{"formula": "Cs3RhH6", "sg": "Fm-3m", "xc": "hybrid DFT (HSE06)", "volume [Å³ per atom]": 19.0}
{"formula": "GeNi4TiZn2", "sg": "Immm", "xc": "DFT (r2SCAN)", "volume [Å³ per atom]": 12.2}
{"formula": "In2Al2AsSb3", "sg": "Fmm2", "xc": "DFT-PBEsol", "volume [Å³ per atom]": 30.1}
{"formula": "C12H16NiO2Te8", "sg": "P-1", "xc": "rVV10", "volume [Å³ per atom]": 14.6}
{"formula": "AuInS2", "sg": "P42/m", "case": "-0.5% biaxial strain in the (001) plane", "xc": "CHGNet 0.3.0 (machine-learned potential)", "volume [Å³ per atom]": 30.1}
{"formula": "MnO6RaS", "sg": "P312", "case": "under 6 GPa", "xc": "DFT (r2SCAN)", "volume [Å³ per atom]": 12.6}
{"formula": "Au2O", "sg": "Imma", "xc": "SevenNet-l3i5 (machine-learned potential)", "remark": "doubtful: it relaxed to a cell whose proportions differ from the given one's by over 8%", "volume [Å³ per atom]": 17.6}
{"formula": "GeIn3Mg4", "sg": "P4/mmm", "xc": "DFT-PBEsol", "volume [Å³ per atom]": 21.3}
{"formula": "F6NO2Sb", "sg": "Cmmm", "case": "under 4 GPa", "xc": "PET-OMat-S+D3(BJ) (machine-learned potential)", "volume [Å³ per atom]": 12.3}
{"formula": "tetragonal CdCu2GeSe4", "case": "under biaxial strain of +2% in the (001) plane", "xc": "PBEsol+D3(BJ)", "volume [Å³ per atom]": 22.2}
{"formula": "Fe2Ta3Zr2", "sg": "C2/m", "xc": "PET-OMAD-S (machine-learned potential)", "volume [Å³ per atom]": 17.0}
{"formula": "Ir3CuZn4", "sg": "Cmcm", "xc": "DFT (r2SCAN)", "volume [Å³ per atom]": 13.4}